DFT results

rutile titania in P4₂/mnm was studied in r2SCAN with independent particles and HSE06's gap, at long wavelengths, where its independent-particle birefringence Δn in the long-wavelength limit equals 0.194 and its static refractive index in the independent-particle approximation equals 2.44. Experiment gives TiO2 (P42/mnm) a size of the birefringence of 0.29 (rutile, at 589 nm) and a refractive index of 2.903 (rutile, at 589 nm, higher of two principal indices). Ti2O3 in C2/c was studied in r2SCAN+U with independent particles and r2SCAN+U's gap, at long wavelengths, where its independent-particle birefringence Δn in the long-wavelength limit equals 0.109 and its static refractive index in the independent-particle approximation equals 2.62. Within r2SCAN with independent particles and HSE06's gap, at long wavelengths, Bi₂MoO₆ in Pca2₁ is found to have an independent-particle birefringence Δn in the long-wavelength limit of 0.090 and a static refractive index in the independent-particle approximation of 2.39. TiNb₃O₆ in P6₃22 was studied in r2SCAN+U with independent particles and r2SCAN+U's gap, at long wavelengths, where its independent-particle birefringence Δn in the long-wavelength limit equals 1.019 and its static refractive index in the independent-particle approximation equals 3.32.